Calculated properties

A surface W atom (bonded to 10 W, and to 2 F of the adsorbate; 0.1 Å above the adsorbate-free surface's top heavy atom; one of 2 alike) beside reacted SF4 (split into S (on W) and 4 × F (on W)) on bare W(110) (coverage 0.88 per nm²) was studied in RPBE ΔSCF on r2SCAN+rVV10 geometries (remark: its lab check passed, but had no case like this; other products may be lower), where its E_B(W 4f7/2) (E_F = 0, calibrated to one experimental line) equals 31.52 eV and its W 4f7/2 relative binding energy (substrate line set to zero) equals 0.12 eV.
Within LAK ΔSCF on r2SCAN geometries, a W atom (bonded to 2 O at 2.18 to 2.45 Å and 8 W at 2.72 to 3.19 Å; in the electrode's outer plane) in a stack of amorphous Al2O3 between W(110) electrodes (remark: atoms' shifts narrowly missed their lab check; one small model of the interface; the stack has a lower, rebuilt form) is found to have a W 4f7/2 core-electron binding energy (CEBE) from the Fermi level, with one-line calibration to experiment of 31.42 eV and a XPS binding-energy shift of W 4f referenced to the average line in the electrode's interior of 0.25 eV.
A W atom (in F5W; bonded to 5 F, and to Ir of the surface) of the adsorbed product of the step WF6 → WF5* + F* on uncovered (111) face of iridium (adsorption density 0.98 nm⁻²) was studied in PBEsol ΔSCF on r2SCAN+rVV10 geometries (remark: its lab check passed, but had no case like this; its calibration, in a metal, may not carry over; the product may have lower forms; less sure for a transition metal in a compound), where its E_B(W 4f7/2) (E_F = 0, calibrated to one experimental line) equals 33.97 eV.
A W atom (in Cl4W; bonded to 4 Cl, and to Si and Ni of the surface) of reacted WCl5 (split into Cl4W (on Ni and Si) and Cl (on Si)) on clean NiSi(010) (Pnma setting, b the shortest axis) (adsorption density 0.89 nm⁻²) was studied in PBEsol ΔSCF on r2SCAN+rVV10 geometries (remark: its lab check passed, but had no case like this; the thin slab distorts; the surface is metastable, as it has a lower form; its calibration, in a metal, may not carry over; other products may be lower; about the mean of a spin-split line; less sure for a transition metal in a compound), where its E_B(W 4f7/2) (E_F = 0, calibrated to one experimental line) equals 31.86 eV.
A W atom (in Cl3W; bonded to 3 Cl, and to 4 Cu of the surface) of the adsorbed product of the step WCl4* → WCl3* + Cl* (earlier: WCl5 dissociates at its bond to Cl) on bare Cu(111) (coverage 1.14 per nm²) was studied in PBEsol ΔSCF on r2SCAN+rVV10 geometries (remark: its lab check passed, but had no case like this; its calibration, in a metal, may not carry over; the product may have lower forms; about the mean of a spin-split line; less sure for a transition metal in a compound), where its E_B(W 4f7/2) (E_F = 0, calibrated to one experimental line) equals 32.12 eV.